First-principles data

## TiSiCSn (R3m)
MS2 results
DOS near E_F (about ±0.2 eV): 0.731 states/eV per atom
average Fermi velocity: 2.682 10⁵ m/s
spin polarization around the Fermi energy: 42.10 %
maximum site-projected spin moment: 1.160 μB

## Heusler Co2MnSi (Fm-3m), biaxial ε_∥ = -0.5%, (001) plane
r2SCAN meta-GGA results
DOS near E_F (about ±0.2 eV): 0.278 states/eV per atom
average Fermi velocity: 5.663 10⁵ m/s
spin polarization around the Fermi energy: 99.21 %
maximum site-projected spin moment: 3.142 μB
strain-induced change in total energy: 0.553 meV/atom
average in-plane stress (σ_xx + σ_yy)/2 (tensile > 0): -1.686 GPa
experimental value: unstrained Co2MnSi (L21, Fm-3m): ordered moment = 3.6 μB (for Mn)

## NiLaGe3 (I4mm)
optB88-vdW results
DOS near E_F (about ±0.2 eV): 0.268 states/eV per atom

## RuBaAs (P4/nmm)
HSE06 hybrid DFT results
DOS near E_F (about ±0.2 eV): 0.489 states/eV per atom
G_Hill: 20.01 GPa
Young's modulus (Voigt–Reuss–Hill average): 50.06 GPa
elastic constant C11: 122.5 GPa
elastic constant C12: 24.93 GPa
elastic constant C13: 10.82 GPa

## MoHfS3Te (P3m1), cell parameters taken from TiMoS3Te
rVV10 results
DOS near E_F (about ±0.2 eV): 0.321 states/eV per atom

## Ti2CuCo (Imm2)
HSE06 hybrid DFT results
DOS near E_F (about ±0.2 eV): 0.330 states/eV per atom
average Fermi velocity: 2.447 10⁵ m/s

## Nb6GaBi (Pm-3)
HSE06 hybrid DFT results
DOS near E_F (about ±0.2 eV): 1.122 states/eV per atom

## Al5Zn3 (Cmmm)
WC results
DOS near E_F (about ±0.2 eV): 0.336 states/eV per atom

## AlCuMn (P4/nmm)
HSE12 results
DOS near E_F (about ±0.2 eV): 0.377 states/eV per atom

## Ag3Ni2Rh (P4/mmm)
DFT (PBEsol) results
DOS near E_F (about ±0.2 eV): 1.375 states/eV per atom
spin polarization around the Fermi energy: -54.00 %
G_Hill: 57.05 GPa
Young's modulus (Voigt–Reuss–Hill average): 153.8 GPa
elastic constant C11: 264.9 GPa
elastic constant C12: 109.5 GPa

## LiAu3La4 (P4/mmm)
DFT-LDA results
DOS near E_F (about ±0.2 eV): 0.978 states/eV per atom

## AgMgBa (I4/mmm)
r2SCAN meta-GGA results
DOS near E_F (about ±0.2 eV): 0.738 states/eV per atom
isotropically averaged Drude plasma energy: 3.923 eV
Drude ħω_p (ab-plane component): 4.512 eV
Drude ħω_p (c-axis component): 2.332 eV
bulk resistivity × MFP, directional mean: 19.22 10⁻¹⁶ Ω m²
ρ_0λ within the basal plane: 14.87 10⁻¹⁶ Ω m²